DFT results

Cl4Cs2I2Pd in I4/mmm by HSE06 + spin-orbit coupling => intrinsic a-axis conductivity normalised by the relaxation time τ at 900 K 0.00066 ×10¹⁸ per Ω m s, c-axis electrical conductivity per relaxation time σ/τ of the undoped material at 900 K 0.017 ×10¹⁸ per Ω m s